Calculated properties

CoIr₇Ti₄ (C2/m) (using the Sc₄Ir₇Co cell parameters) was studied in BLYP, where its density of states within about 0.4 eV of the Fermi level equals 1.325 states/eV per atom.
AlP₂N₃ (P6̄m2) was studied in r2SCAN+rVV10, where its density of states within about 0.4 eV of the Fermi level equals 0.279 states/eV per atom.
Within rVV10, ordered ZrS₀.₅Se₀.₇₅Te₀.₇₅ (P3m1) is found to have a density of states within about 0.4 eV of the Fermi level of 0.520 states/eV per atom, a shear modulus (Hill average) of 10.08 GPa, a Young's modulus (Hill average) of 27.59 GPa, an elastic constant C11 of 80.25 GPa, an elastic constant C12 of 44.64 GPa and an elastic constant C13 of 17.11 GPa.
MoNbS₃Se (P3m1) (under 3 GPa) was studied in LDA (VWN), where its density of states within about 0.4 eV of the Fermi level equals 0.362 states/eV per atom.
Pt2SeTe3 (C2/m) was studied in WC, where its density of states within about 0.4 eV of the Fermi level equals 0.344 states/eV per atom.
Ta₃Ti₃C₄Si₂ (P3m1) ((101̄0) biaxial strain, ε_∥ = +4.5%, ε_⊥ = 0) was studied in DFT (PBEsol), where its density of states within about 0.4 eV of the Fermi level equals 0.427 states/eV per atom, its energy relative to the unstrained cell equals 71.36 meV/atom and its mean in-plane stress, positive in tension equals 18.72 GPa.
ordered Sn₀.₅Ge₀.₅Sb₂Te₄ (C2/m) was studied in DFT-LDA, where its density of states within about 0.4 eV of the Fermi level equals 0.432 states/eV per atom.
ordered WSnS₁.₅Se₂.₅ (P3m1) was studied in SCAN, where its density of states within about 0.4 eV of the Fermi level equals 0.175 states/eV per atom.
Within DFT-LDA, Zn₃Mn (P4/mmm) ((001) in-plane biaxial strain of +1.6%) is found to have a density of states within about 0.4 eV of the Fermi level of 0.460 states/eV per atom and a largest spin moment on one atom of 2.670 μB. When unstrained Zn3Mn (α) is measured, the ordered moment is 2.5 μB (for Mn, neutron diffraction).
Mo₂CsN₆ (Fd3̄m) (under 7.5 GPa) was studied in DFT (PBEsol), where its density of states within about 0.4 eV of the Fermi level equals 0.928 states/eV per atom.
Within DFT (PBEsol), Fe₃Se₄ (triiron tetraselenide) (C2/m) (ferromagnetic (010) planes stacked antiferromagnetically) is found to have a density of states within about 0.4 eV of the Fermi level of 0.930 states/eV per atom and an energy relative to the ferromagnetic start of -0.12 meV per Fe atom.
Within r2SCAN meta-GGA, SiC (silicon carbide) (C2) is found to have a density of states within about 0.4 eV of the Fermi level of 0.135 states/eV per atom.
AlTi₂N₃ (P6₃mc) was studied in optB88-vdW, where its density of states within about 0.4 eV of the Fermi level equals 0.425 states/eV per atom.
Within DFT-LDA, ZnFeAsCl (Cm) ((001) biaxial strain, ε_∥ = +2.4%, ε_⊥ = 0) (remark: doubtful) is found to have a density of states within about 0.4 eV of the Fermi level of 0.933 states/eV per atom.
Re2Se3Te (P-3m1) was studied in optB86b-vdW, where its density of states within about 0.4 eV of the Fermi level equals 0.832 states/eV per atom.
Within DFT (PBEsol), HfZrGe2Se8 (Pmm2) (at 7.5 GPa) is found to have a density of states within about 0.4 eV of the Fermi level of 0.388 states/eV per atom.
Hf4Co7Ge6 (Im-3m) (+2.4% biaxial strain in the (110) plane, other dimensions held) was studied in r2SCAN meta-GGA (remark: doubtful: the average over energy may be far from the value at the Fermi level itself, and can even change the other way), where its density of states within about 0.4 eV of the Fermi level equals 0.424 states/eV per atom.
Within DFT-LDA, Ni₈CoFe₃ (P2/m) ((010) in-plane biaxial strain of +1.5%) is found to have a density of states within about 0.4 eV of the Fermi level of 0.885 states/eV per atom, a spin polarisation near the Fermi level of -47.88 %, a largest spin moment on one atom of 2.714 μB, an energy relative to the unstrained cell of 4.194 meV/atom and a mean in-plane stress, positive in tension of 4.216 GPa.
Within r2SCAN meta-GGA, Fe2OSe (Cmmm) (+2% biaxial strain in the (001) plane) is found to have a density of states within about 0.4 eV of the Fermi level of 0.370 states/eV per atom and a largest spin moment on one atom of 3.014 μB.
MoWTaAs₃ (P6̄m2) was studied in DFT (PBEsol), where its density of states within about 0.4 eV of the Fermi level equals 0.473 states/eV per atom.
ordered Sn₀.₅Ge₀.₅Se₂ (P2₁/c) (+1.6% strain along [010], no Poisson relaxation) was studied in DFT-LDA (remark: doubtful), where its density of states within about 0.4 eV of the Fermi level equals 0.257 states/eV per atom.
TiSiC₂ (P3m1) was studied in r2SCAN meta-GGA, where its density of states within about 0.4 eV of the Fermi level equals 0.411 states/eV per atom.
ordered Li₉Sn₂.₅Si₁.₅ (P3m1) was studied in DFT (PBE), where its density of states within about 0.4 eV of the Fermi level equals 0.221 states/eV per atom.
Mn₄AlLiSe₈ (F4̄3m) was studied in WC (remark: not the ground state), where its density of states within about 0.4 eV of the Fermi level equals 0.516 states/eV per atom, its spin polarisation near the Fermi level equals 29.77 % and its largest spin moment on one atom equals 3.601 μB.